Computed values

DFT (r2SCAN) gives NbPN3 (Amm2) a states at the Fermi level of 0.14 per eV per atom.
DFT (r2SCAN) predicts that NiCuZn2 (Fm-3m) has a states at the Fermi level of 0.37 per eV per atom.